Calculated properties

HSE gives Co2Pt3Cu (P4/mmm) a magnetic moment per atom of 0.91 Bohr magnetons per atom. HSE predicts that AuAg2Sn2Sb (R-3m) has a DOS within ~0.2 eV of EF of 0.403 states/eV per atom. MS-PBEl gives TiPd4 (I4/m) a calculated energy gap of 0.00 eV. HSE12 predicts that LaScRu (P4/nmm) has a calculated energy gap of 0.00 eV. WC gives Co2NiMgN (P4/mmm) a magnetic moment per atom of 0.42 Bohr magnetons per atom. GGA-PBEsol predicts that BeMg3Te4 (P-43m) has a volume of 30.2 Å³/atom. vdW-DF2 predicts that CaIrPtO6 (P312) has a ΔEf of -1.50 eV atom⁻¹. HSE predicts that YSnN2 (R-3m) has a min. optical phonon freq. at Γ (imag. as negative) of 27.11 cm⁻¹. DFT-LDA gives ordered Ta0.25Nb0.75Mo (Pmmm) a DOS within ~0.2 eV of EF of 0.610 states/eV per atom. BEEF-vdW gives LaCo2Si2 (I4/mmm) (on the lattice of LaOs2Si2) a DOS within ~0.2 eV of EF of 0.751 states/eV per atom, a near-EF spin polarization of 22.96 % and a largest atomic spin magnetic moment of 0.668 μ_B. optB88-vdW gives Li3Zr3PdPt2Ga3 (Imm2) (remark: doubtful) an electron effective mass m* of 1.60 m_0. rVV10 predicts that CuS2Cl (C2221) has an electron effective mass m* of 0.37 m_0. MACE-MPA-0 (machine-learned potential) gives Sr2TiNbO6 (I4/m) a min. optical phonon freq. at Γ (imag. as negative) of -28.34 cm⁻¹. AM05 gives HfTi2GeO8 (Pmmm) a calculated energy gap of 1.31 eV. HSE predicts that GaAlN2 (P-4m2) (at 2.5 GPa) has a calculated energy gap of 4.18 eV. GGA-PBEsol gives Rb2PdF2I2 (Pmm2) (remark: without LO-TO splitting) a top zone-centre optical mode of 387 cm⁻¹.